Computed values

- Ca2HfZrGe2O10 (space group P-1): PBEsol formation energy -2.81 eV atom⁻¹
- La5YAl2C2 (space group I4/mmm): PBEsol formation energy -0.20 eV atom⁻¹
- intermetallic TiNbCu4Al2 (space group Pmm2): PBEsol formation energy -0.14 eV atom⁻¹
- indium aluminum gallium nitride In4AlGaN6 (space group Pm): SevenNet-0 (machine-learned potential) formation energy -0.23 eV atom⁻¹